Formula & System & Theory & Remark & Result \\
\hline
otherwise adsorbate-free Si(001)(2×1) & band of the Si-Cl stretch of Cl bonded to Si (mixed with the motion of the slab's own bonds; one mode per cell) at the reacting site before the step Cl* + H* → HCl(g) (at the two atoms of one dimer (Si-Cl and Ge-H)), slab model with a cell area of 2.4 nm² & rev-vdW-DF2 & - & band position (harmonic approximation) 492 cm⁻¹ \\
amorphous 1:3:2 indium-gallium-zinc oxide & O atom (neighbours Zn at 1.96 Å (which has 4 O), Ga at 1.98 Å (6 O), In at 2.19 Å (5 O), Zn at 2.28 Å (5 O)), pristine, quenched model 1, 1 eV broadening, energies calibrated against the measured ZnO peak & r²SCAN with half a core hole & not checked against measurements; a learned potential made the glass & O K-edge XAS peak cross-section (1st of 3 peaks) 1.28 Mb; O K-edge absorption cross section at the 2nd of 3 peaks 0.95 Mb; absolute height of the 3rd of 3 oxygen K-edge absorption peaks 0.89 Mb \\
gas-phase dissociative electron attachment e⁻ + Rh(C5Me5)(cod) → Rh(cod)⁻ + C5Me5 & cod: 1,5-cyclooctadiene & PBE0-D3(BJ)//ωB97X-D3(BJ) & not checked against measurements; a ground state's spin is unsure & thermodynamic threshold (T = 0 K) 3.85 eV \\
otherwise H-terminated 4H-SiC(000$\bar{1}$) with bilayer steps & reaction SiCl4(g) → SiCl3* + Cl* (dissociative adsorption) at two neighbouring atoms of a step's edge (bare Si and bare Si), 2.62 nm² simulation cell & r²SCAN+rVV10 & its electronic state is in doubt & TS distance between the two Si atoms that become bonded 3.37 Å; d(Cl–Si) at the TS (bond formed) 3.17 Å; transition-state interatomic distance of the Si–Cl bond broken in the reaction 2.05 Å; lower bound on the imaginary frequency of the transition state 293 cm⁻¹ \\
titanium–rhodium neutral-atom pair in isolation & ΔE = E$_{pair}$ − ΣE_atom, lowest electronic state identified & scalar-relativistic MP2 & not checked against measurements; less sure, as one determinant describes the pair poorly; far from CCSD(T), as second order isn't enough & interaction potential at an internuclear distance of 1.4 Å 5.633 eV; interaction potential at an internuclear distance of 1.6 Å -3.318 eV \\
pristine Cu(111) & reaction [C2H5O]* + HfCp(NMe2)3 → NMe2* + [C2H5O]Hf(C5H5)(NMe2)2 (HfCp(NMe2)3 = (cyclopentadienyl)tris(dimethylamido)hafnium) at a full inhibitor layer of ethanol (bound by EtOH → C2H5O* + ½ H2; 4.7 per nm²), less one molecule per cell,, in-plane cell area 1.48 nm², pressure of the gas 10 Pa & transition-state theory on r²SCAN+rVV10 & not checked against measurements; from a constrained structure, not a true saddle; with estimated vibrations & Arrhenius activation energy at 250 °C, relative to the adsorbed state 0.64 eV; log10 A (s⁻¹), reaction from the adsorbed state, 250 °C 12.7; log10 of the rate constant from the adsorbed state in s⁻¹ at 250 °C 6.6; log10 of the back-reaction rate constant in s⁻¹ at 250 °C 3.7; log10 of the reaction probability at 250 °C -5.2 \\
InGaZnO$_4$ in a low-density amorphous state at 5.24 g/cm³ & Ga atom (with a share of the trapped electrons; neighbours O at 1.87, 1.91 and 1.96 Å; nearest metal Zn at 2.45 Å; 3.39 Å from the defect) at an O vacancy (charge 0; the missing O was bonded to 2 In and 1 Ga; nearest metals In at 2.4 Å, In at 2.5 Å, Ga at 3.1 Å, Ga at 3.4 Å and In at 3.5 Å) & r²SCAN ΔSCF & not checked against measurements; a learned potential made the glass & XPS chemical shift ΔE$_b$ of the Ga 2p level relative to its mean in the defect-free film -0.69 eV \\
bare C54-TiSi$_2$(001) slab & MoO2Cl2 adsorbed on a full inhibitor layer of trimethoxy(propyl)silane (bound by Si(nPr)(OMe)3 → SiC5H13O2* + CH3O*; 1.3 per nm²), in-plane cell area 1.57 nm², pressure of the gas 10 Pa & transition-state theory on optB88-vdW//r²SCAN+rVV10 & not checked against measurements; the slab has a lower form; with estimated vibrations & log₁₀ of the equilibrium fractional surface coverage of the undissociated molecule at 400 °C, reactions excluded 0.0 \\
α-cristobalite SiO$_2$(101) with 4.9 Q³ silanols/nm² & Hf atom (in C8H22HfN3; bonded to 3 N, and to 2 O of the surface) of the adsorbed product of the step O-Hf(NEt2)3* + NH3 → O-Hf(NH2)(NEt2)2* + HNEt2 (earlier: Hf(NEt2)4 binds at O-H and loses NEt2 as HNEt2), adsorbed at an areal density of 0.61/nm² & HSE06 ΔSCF on r²SCAN+rVV10 geometries & not checked against measurements; the product may have lower forms; less sure for a transition metal in a compound & core-level Hf 4f7/2 binding-energy shift (relative to Hf bonded to 4 N in gaseous Hf(NEt2)4) 0.94 eV \\
gas-phase reaction Ru(dmbd)(CO)2 + cyclo[NHSiH2NHSiH2] → RuH(cyclo[NSiH2NHSiH2])(dmbd)(CO)2 & second reactant: a molecular model of a silazane ring of two Si; surface modeled: silicon nitride; dmbd: 2,3-dimethylbutadiene & r²SCAN-D4//ωB97X-D3(BJ) & not checked against measurements; the pair has a much lower bound form, so the molecule may stay on the site instead; a structure keeps a stray imaginary mode & Δ$_r$H(298 K) -0.5 kJ mol⁻¹ \\
Ti at a (11$\bar{2}$1)[1$\bar{1}$00] STGB in hcp Ru & substitutional solute on the Ru site, 4.77 atoms nm⁻² & r2SCAN meta-GGA & - & minimum Ti-Ru distance 2.47 Å; QTAIM (Bader) atomic charge of the Ti solute 1.44 e; segregation-induced normal expansion of the grain boundary, relative to the undecorated boundary 0.01 Å \\
pristine monolayer hexagonal BN (h-BN), free-standing, with a single magnesium atom on it & - & RPBE on r²SCAN+rVV10 geometries & not checked against measurements & activation energy for penetration of the sheet from the site where it lands 6.69 eV \\
perovskite cell of 4 SrTiO$_3$ units with 1 of its titanium atoms replaced by hafnium & (001) film biaxially strained by -2%, space group P4, axes a$_{pc}$ ≤ b$_{pc}$, single-domain state at 0 K, mechanically clamped & r²SCAN+rVV10 with PBEsol's Born charges and ε∞ & this method missed its lab check; for one orientation of the dopants; the cell is polar, so this may be a frozen ferroelectric's response; r2SCAN+rVV10 missed a lab check of how strain shifts anatase's soft mode; omits the quantum motion that keeps real SrTiO3 non-polar & out-of-plane induced polarization at 1 MV/cm (softer sense) 3.65 μC/cm2; volumetric energy storage density (ESD) at 1 MV/cm across the film thickness in the softer bias polarity 1.88 J/cm³ \\
Hf$_{0.5}$Zr$_{0.5}$O$_2$ with the monoclinic P21/c structure, Mg acceptors on 3.12% of the cation sublattice, O-site vacancies (1.56%) providing charge compensation & epitaxially strained to the (001) plane of the polar phase at +2% biaxial strain, in its own lowest-energy orientation, single Zr$_{16}$Hf$_{15}$MgO$_{63}$ SQS & GGA-PBEsol & not checked against measurements & relative energy (polar Pca2_1 film = 0) -85.1 meV per formula unit \\
reaction Nb(N(CH3)2)* + H* → Nb* + HN(CH3)2* on Si-terminated NbSi2(10-12) & - & r²SCAN+rVV10//rev-vdW-DF2 & this method puts whole depositions too far uphill; the surface itself rearranges & reaction energy for separately adsorbed reactants and products 0.66 eV \\
amorphous 1:2:1 indium-gallium-zinc oxide & Ga atom (bonded to 4 O at 1.83 to 1.89 Å) (the higher in coupling of 2 such), no defects, quench #2 & HSE06 on r²SCAN geometries & such values missed their lab check; a learned potential made the glass & nuclear quadrupole coupling constant C_Q of ⁷¹Ga 19.8 MHz \\